Formula, Symmetry, System, Theory, Remark, Result
LiC2N3, Cmcm, -, rVV10, without LO-TO splitting, maximum zone-center phonon frequency (no LO-TO splitting) 2281 cm-1
Lu2C3N6, C2/m, -, PET-MAD-S 1.6 (machine-learned potential), -, formation energy per atom -0.9 eV/atom
Rh2CuAl3, P-3m1, -, DFT-LDA, -, formation energy per atom -0.8 eV/atom
TaRu5, P-62m, -, MS0, -, atomic volume 14 Å^3/atom
Rb3TeF, Pm-3m, -, r2SCAN+D4, -, computed band gap 2.8 eV
MgZrNi2, Fm-3m, shear strain of +1.5% between the [001] and [110] directions, vdW-DF2, -, lowest optical phonon frequency at Γ (imaginary shown as negative) 111.5 cm-1
MgMoRh2, P4/mmm, -, LAK, doubtful, mean Fermi velocity ⟨vF⟩ 5.173 10⁵ m/s
SrZn2InGa, I4mm, -, r2SCAN meta-GGA, -, a-axis length 4.422 Å; c-axis lattice parameter 11.30 Å; density ρ 6.058 g/cc; average nearest-neighbour interatomic distance 2.766 Å
Cu3Ir, I4/mmm, -, TM, -, atomic volume 12 Å^3/atom
GeSi3, R-3, +0.5% strain applied along the [0001] axis, SCAN, -, computed band gap 0.0 eV
SrZnO2, R-3m, P = 6 GPa, HSE06 hybrid DFT, -, a-axis length 3.668 Å; c-axis lattice parameter 17.86 Å; density ρ 4.429 g/cc; average nearest-neighbour interatomic distance 1.911 Å; minimum distance from Zn to its nearest neighbors 1.729 Å; distance from zinc to the furthest atom in its first coordination sphere 1.729 Å
ZrTiSi2, P21/m, -, r2SCAN meta-GGA, -, atomic volume 16 Å^3/atom
In4AuSb5, R3m, -, PET-OMat-S (machine-learned potential), -, elastic stiffness c44 6.42 GPa; ν (Hill average) 0.387; polycrystalline longitudinal sound velocity 2.983 km/s; polycrystalline transverse sound velocity 1.282 km/s; Debye temperature derived from elastic moduli 131.8 K
cubic LiZnSb, -, -, TPSS, -, atomic volume 21 Å^3/atom
Pb2Cd2S3Te, Pm, "+4.5% strain along [010], no Poisson relaxation", r2SCAN meta-GGA, -, computed band gap 1.3 eV
LuSi2NbO8, I-4m2, -, DFT (PBEsol), doubtful: two programs disagree under PBEsol, average electron effective mass 2.09 mₑ
Sr3OTe2, P-3m1, -, DFT-LDA, -, computed min. direct gap 1.393 eV
Y5SbAs4, Immm, -, HSE06 hybrid DFT, -, density of electronic states g(E) within roughly 0.2 eV on either side of the Fermi level 0.072 states/eV per atom
ZrNbAs2, P-6m2, -, HSE06 hybrid DFT, -, density of electronic states g(E) within roughly 0.2 eV on either side of the Fermi level 0.400 states/eV per atom
Ti6WMoC4, R3m, -, SevenNet-l3i5 (machine-learned potential), -, G_Hill 70.70 GPa; VRH Young's modulus 187.1 GPa; elastic stiffness c11 287.8 GPa; elastic stiffness c12 144.6 GPa; elastic stiffness c13 117.5 GPa; elastic stiffness c33 260.4 GPa
Na3LiCl3Br, P4/mmm, -, r2SCAN meta-GGA, -, atomic volume 22 Å^3/atom
HfVW, P3m1, -, r2SCAN meta-GGA, -, ρ0λ within the basal plane 12.19 10⁻¹⁶ Ω m²; ρλ figure of merit for c-axis transport 6.112 10⁻¹⁶ Ω m²
Rh2ZnAl, Fm-3m, +2% strain applied along the [001] axis, r2SCAN meta-GGA, without LO-TO splitting, maximum zone-center phonon frequency (no LO-TO splitting) 301 cm-1
YBaCuFeO5, P4mm, +2% strain applied along the [001] axis, r2SCAN-L, not the ground state, computed band gap 0.0 eV